Simulation summary

compound & symmetry & case & method & result \\
\hline
IrNi2Si4 & R-3m & - & MACE-MPA-0 (machine-learned potential) & modulus of rigidity (Hill average) 51.58 GPa; isotropic Young's modulus in the Voigt–Reuss–Hill (VRH) scheme 140.9 GPa; C$_{11}$ 214.6 GPa; C$_{12}$ 163.1 GPa; C$_{13}$ 123.7 GPa; C$_{33}$ 343.0 GPa \\
ZrTiMo$_2$Si$_2$ & Pmn2$_1$, no. 31 & in the unit cell of HfZrMo$_2$Si$_2$ & PET-MAD-S 1.6 (machine-learned potential) & modulus of rigidity (Hill average) 94.71 GPa; isotropic Young's modulus in the Voigt–Reuss–Hill (VRH) scheme 233.8 GPa; Poisson's ratio (Hill) 0.234; polycrystalline longitudinal elastic wave velocity v$_l$ 6.519 km/s; shear sound speed (polycrystalline) 3.841 km/s; elastic Debye temperature θ$_D$ 495.9 K \\
BeCu$_2$GeSe$_4$ & I$\bar{4}$2m, no. 121 & - & PET-OMAD-S (machine-learned potential) & modulus of rigidity (Hill average) 33.59 GPa; isotropic Young's modulus in the Voigt–Reuss–Hill (VRH) scheme 86.96 GPa; C$_{11}$ 96.82 GPa; C$_{12}$ 54.94 GPa; C$_{13}$ 56.73 GPa; C$_{33}$ 104.0 GPa \\
Ta$_2$Hf$_5$ & C2/m, no. 12 & - & SevenNet-0 (machine-learned potential) & modulus of rigidity (Hill average) 10.22 GPa; isotropic Young's modulus in the Voigt–Reuss–Hill (VRH) scheme 29.73 GPa; Poisson's ratio (Hill) 0.455; polycrystalline longitudinal elastic wave velocity v$_l$ 2.957 km/s; shear sound speed (polycrystalline) 0.847 km/s; elastic Debye temperature θ$_D$ 104.4 K \\
ZnTiF$_6$ & Fm$\bar{3}$m, no. 225 & - & AM05 & modulus of rigidity (Hill average) 35.80 GPa; isotropic Young's modulus in the Voigt–Reuss–Hill (VRH) scheme 94.98 GPa; C$_{11}$ 184.3 GPa; C$_{12}$ 44.63 GPa; C$_{44}$ 22.09 GPa \\
LaAlRu$_2$O$_6$ & R3, no. 146 & - & SevenNet-0 (machine-learned potential) & modulus of rigidity (Hill average) 52.03 GPa; isotropic Young's modulus in the Voigt–Reuss–Hill (VRH) scheme 141.5 GPa; C$_{11}$ 254.8 GPa; C$_{12}$ 161.3 GPa; C$_{13}$ 120.7 GPa; C$_{33}$ 213.7 GPa \\
Fe$_2$Al$_3$ & I4/mmm, no. 139 & - & MACE-MPA-0 (machine-learned potential) & modulus of rigidity (Hill average) 97.89 GPa; isotropic Young's modulus in the Voigt–Reuss–Hill (VRH) scheme 240.9 GPa; C$_{11}$ 228.1 GPa; C$_{12}$ 118.4 GPa; C$_{13}$ 105.2 GPa; C$_{33}$ 228.6 GPa \\
Ir$_3$Pt$_2$Ni & C2/m, no. 12 & - & MACE-MPA-0 (machine-learned potential) & modulus of rigidity (Hill average) 127.1 GPa; isotropic Young's modulus in the Voigt–Reuss–Hill (VRH) scheme 335.0 GPa; Poisson's ratio (Hill) 0.318; polycrystalline longitudinal elastic wave velocity v$_l$ 4.907 km/s; shear sound speed (polycrystalline) 2.533 km/s; elastic Debye temperature θ$_D$ 347.6 K \\
TiCr$_5$Tl$_2$ & P$\bar{4}$m2, no. 115 & - & PET-OMat-S (machine-learned potential) & modulus of rigidity (Hill average) 36.98 GPa; isotropic Young's modulus in the Voigt–Reuss–Hill (VRH) scheme 95.67 GPa; C$_{11}$ 172.8 GPa; C$_{12}$ 32.43 GPa; C$_{13}$ 40.85 GPa; C$_{33}$ 125.8 GPa \\
SrNi$_2$O$_6$ & P$\bar{3}$1m, no. 162 & in the unit cell of SrPt$_2$O$_6$ & PET-OMat-S (machine-learned potential) & modulus of rigidity (Hill average) 25.88 GPa; isotropic Young's modulus in the Voigt–Reuss–Hill (VRH) scheme 62.74 GPa; C$_{11}$ 63.22 GPa; C$_{12}$ 25.58 GPa; C$_{13}$ 20.59 GPa; C$_{33}$ 67.12 GPa \\
Rb$_2$CaMgBi$_2$ & P$\bar{4}$m2, no. 115 & - & PET-OMat-S+D3(BJ) (machine-learned potential) & modulus of rigidity (Hill average) 10.46 GPa; isotropic Young's modulus in the Voigt–Reuss–Hill (VRH) scheme 26.54 GPa; C$_{11}$ 37.52 GPa; C$_{12}$ 8.97 GPa; C$_{13}$ 12.19 GPa; C$_{33}$ 30.79 GPa \\
CdGa2O4 & R3m & - & PBEsol & modulus of rigidity (Hill average) 52.40 GPa; isotropic Young's modulus in the Voigt–Reuss–Hill (VRH) scheme 142.4 GPa; C$_{11}$ 254.2 GPa; C$_{12}$ 128.6 GPa; C$_{13}$ 116.7 GPa \\
Lu$_4$Co$_2$Sn$_5$ & C2/m, no. 12 & - & MACE-MPA-0 (machine-learned potential) & modulus of rigidity (Hill average) 36.04 GPa; isotropic Young's modulus in the Voigt–Reuss–Hill (VRH) scheme 93.23 GPa; Poisson's ratio (Hill) 0.293; polycrystalline longitudinal elastic wave velocity v$_l$ 3.598 km/s; shear sound speed (polycrystalline) 1.946 km/s; elastic Debye temperature θ$_D$ 229.4 K \\
Ti6RhPd & Pm-3 & - & MACE-MPA-0 (machine-learned potential) & modulus of rigidity (Hill average) 34.67 GPa; isotropic Young's modulus in the Voigt–Reuss–Hill (VRH) scheme 96.30 GPa; C$_{11}$ 178.8 GPa; C$_{12}$ 127.1 GPa; C$_{44}$ 42.19 GPa; Poisson's ratio (Hill) 0.389 \\
YCu$_2$Sb & P6$_3$/mmc, no. 194 & - & PET-OMat-S (machine-learned potential) & modulus of rigidity (Hill average) 31.77 GPa; isotropic Young's modulus in the Voigt–Reuss–Hill (VRH) scheme 84.52 GPa; C$_{11}$ 132.5 GPa; C$_{12}$ 92.92 GPa; C$_{13}$ 46.05 GPa; C$_{33}$ 122.6 GPa \\
Ge$_3$Sn$_2$Se$_2$Te$_3$ & C2/m, no. 12 & - & r2SCAN & modulus of rigidity (Hill average) 32.44 GPa; isotropic Young's modulus in the Voigt–Reuss–Hill (VRH) scheme 77.53 GPa; Poisson's ratio (Hill) 0.195; polycrystalline longitudinal elastic wave velocity v$_l$ 3.753 km/s; shear sound speed (polycrystalline) 2.310 km/s; elastic Debye temperature θ$_D$ 252.3 K \\